Calculated properties

| Crystal | Symmetry | Case | Method | Result |
|---|---|---|---|---|
| hexagonal Sn3Zr5Si | No. 193 | (11-22) facet | r²SCAN | surface energy γ 1.6 J/m^2 |
| Aurivillius-phase Ta2Bi2SrO9 | No. 36 | point defect Fe_{Bi} | the study of a defect (r2SCAN, against HSE06's band edges) | ΔHf of the defect at EF = E_VBM + Eg/2 in its most favorable growth limit 1.63 eV |
| monoclinic BiBO3 | No. 14 | - | derived from a search for surface states (r2SCAN) | surface-to-bulk band gap ratio (semilocal DFT) 100 % |
| tetragonal TiZrGe | No. 139 | - | r²SCAN | crystal density 6.41 g/cm³; cohesive energy Ec 5.57 eV per atom; electronic density of states at the Fermi level N(EF) 0.45 per eV per atom |
| CdAsP | Pna21 | - | HSE06+D3 | volume per atom 24 Å³ per atom |
| Co3Ru4 | R-3m | (10-17) surface | r²SCAN | electron work function 4.7 eV |
| orthorhombic MnLiAsO4 | No. 62 | (101) facet | r2SCAN+U | ionization potential 5.0 eV |
| orthorhombic V2HfO6 | No. 60 | - | r2SCANh | calculated band gap 1.5 eV |
| cubic GaTb16P15 | No. 229 | (100) facet | r²SCAN | surface energy γ 0.8 J/m^2 |
| rhombohedral Sc5C | No. 166 | - | r2SCAN+rVV10 | B0 69 GPa |
| triclinic Sr4Ca3CdCo4P8O32 | No. 1 | - | r2SCAN+U | calculated band gap 3.6 eV |
| cubic MnRe8Ce8Ca7H48 | No. 216 | - | r²SCAN | formation energy per atom -0.6 eV per atom |